Ca4Se3S (space group P2/c) by r²SCAN+rVV10 => B0 56 GPa
MgHg2Cd2Se5 (space group I-4m2) by r²SCAN+rVV10 => B0 53 GPa
TaRu6Al5 (space group Cmmm) by r2SCAN meta-GGA => B0 232 GPa
hexagonal GeHfMn (space group P-62m) by r2SCAN meta-GGA => B0 124 GPa